1. BiSbTe3, isolated sheet: HSE theoretical band gap 1.13 eV
2. BeZn3S4 in R3m: GGA-PBEsol theoretical band gap 2.54 eV
3. 2H-SiC in P63mc, +2% biaxial strain in the (11-20) plane, other dimensions held: GGA-PBE theoretical direct band gap 3.919 eV [measured: unstrained SiC (cubic, F-43m): smallest direct gap = 6.0 eV (300 K)]
4. Hg4S2SeTe in P3m1, -3% biaxial strain in the (11-20) plane: GGA-PBE relative change in the (11-20) interplanar spacing 3.566 %
5. HfZr in P-3m1: GGA-PBE ΔEf -0.02 eV per atom
6. K2TaNbO6 in Pmm2: GGA-PBEsol ΔEf -2.70 eV per atom
7. ZrNbC2 in P4/mmm: revTPSS theoretical band gap 0.00 eV
8. α-rhombohedral B, +2.4% [1-100]/[0001] shear strain: GGA-PBEsol ε(0) 9.7 [measured: unstrained B (phase not stated): static permittivity = 12 (at radio frequencies, approximate)]